DFT results

detailed balance with unit sticking on rev-vdW-DF2 run on CH2CCHCCH(ads) on Mo(321) (remark: this method missed its lab check on binding energies) finished: log10 of the desorption rate constant in s⁻¹ at 200 °C = -43.4, log10 of the desorption rate constant in s⁻¹ at 300 °C = -32.4, log10 of the desorption rate constant in s⁻¹ at 400 °C = -24.7
detailed balance with unit sticking on r2SCAN+rVV10//rev-vdW-DF2 run on SiBr(CH3)3(ads) on W(110) (remark: the same calculation in rev-vdW-DF2 missed its lab check on binding energies) finished: log10 of the desorption rate constant in s⁻¹ at 200 °C = 7.1, log10 of the desorption rate constant in s⁻¹ at 300 °C = 8.6, log10 of the desorption rate constant in s⁻¹ at 400 °C = 9.6
detailed balance with unit sticking on optB88-vdW//rev-vdW-DF2 run on C2H4/C54-TiSi2(111) (Si-terminated) (remark: the same calculation in rev-vdW-DF2 missed its lab check on binding energies) finished: log10 of the desorption rate constant in s⁻¹ at 200 °C = 9.3, log10 of the desorption rate constant in s⁻¹ at 300 °C = 10.6, log10 of the desorption rate constant in s⁻¹ at 400 °C = 11.5
detailed balance with unit sticking on RPBE//rev-vdW-DF2 run on adsorption system BH2OC(CH3)(CHC(CH3)(O)) on ruthenium (10-11) (remark: the same calculation in rev-vdW-DF2 missed its lab check on binding energies; some starts fell apart, so it may be short-lived) finished: log10 of the desorption rate constant in s⁻¹ at 200 °C = 8.9, log10 of the desorption rate constant in s⁻¹ at 300 °C = 10.7, log10 of the desorption rate constant in s⁻¹ at 400 °C = 11.9
detailed balance with unit sticking on optB88-vdW//rev-vdW-DF2 run on MoOCl2 adsorbed on Mo/Si-terminated tetragonal MoSi2(110) (remark: the same calculation in rev-vdW-DF2 missed its lab check on binding energies) finished: log10 of the desorption rate constant in s⁻¹ at 200 °C = -28.2, log10 of the desorption rate constant in s⁻¹ at 300 °C = -19.9, log10 of the desorption rate constant in s⁻¹ at 400 °C = -14.1
detailed balance with unit sticking on r2SCAN+rVV10//rev-vdW-DF2 run on CF2O(ads) on Rh(211) (remark: the same calculation in rev-vdW-DF2 missed its lab check on binding energies; some starts fell apart, so it may be short-lived; the slab's lower magnetic state isn't used) finished: log10 of the desorption rate constant in s⁻¹ at 200 °C = 5.2, log10 of the desorption rate constant in s⁻¹ at 300 °C = 7.3, log10 of the desorption rate constant in s⁻¹ at 400 °C = 8.7
detailed balance with unit sticking on r2SCAN+rVV10//rev-vdW-DF2 run on CH3Br* on Al/Sc-terminated Al3Sc(111) (remark: the same calculation in rev-vdW-DF2 missed its lab check on binding energies) finished: log10 of the desorption rate constant in s⁻¹ at 200 °C = 8.2, log10 of the desorption rate constant in s⁻¹ at 300 °C = 9.3, log10 of the desorption rate constant in s⁻¹ at 400 °C = 10.0
detailed balance with unit sticking on r2SCAN+rVV10//rev-vdW-DF2 run on CH3CH2CHCH2(ads) on Ir(211) (remark: the same calculation in rev-vdW-DF2 missed its lab check on binding energies) finished: log10 of the desorption rate constant in s⁻¹ at 200 °C = -8.1, log10 of the desorption rate constant in s⁻¹ at 300 °C = -3.6, log10 of the desorption rate constant in s⁻¹ at 400 °C = -0.5
detailed balance with unit sticking on optB88-vdW//rev-vdW-DF2 run on CoAl(110) slab with Al/Co termination carrying adsorbed Al(acac)Cl2, acac: acetylacetonate (remark: the same calculation in rev-vdW-DF2 missed its lab check on binding energies) finished: log10 of the desorption rate constant in s⁻¹ at 200 °C = -1.2, log10 of the desorption rate constant in s⁻¹ at 300 °C = 2.5, log10 of the desorption rate constant in s⁻¹ at 400 °C = 5.0
detailed balance with unit sticking on rev-vdW-DF2 run on Al/Ni-terminated NiAl(110) with adsorbed cyclo-C(CHCH3)CHCHCHCH (remark: this method missed its lab check on binding energies) finished: log10 of the desorption rate constant in s⁻¹ at 200 °C = 4.6, log10 of the desorption rate constant in s⁻¹ at 300 °C = 7.0, log10 of the desorption rate constant in s⁻¹ at 400 °C = 8.7